Simulation summary

Task: estimate the ωB97X-D3(BJ) result for gaseous SeCl(NiPr2)⁻ (doublet, in loosely held pieces, anion of: chloro(diisopropylamido)selenium).
Answer: Hirshfeld charge on the Se atom -0.13 e, Hirshfeld charge on the Cl atom -0.74 e, Hirshfeld spin population on the Se atom 0.56 and Hirshfeld spin population on the Cl atom 0.00